Formula; Space group; Method; Remark; Enthalpy of mixing ΔH_mix from the R-3m end members ThNF and ThNCl [meV per atom]
Th4N4ClF3; Cm; DFT-PBEsol; doubtful: the cell and its end members may not have kept one structure; 45.93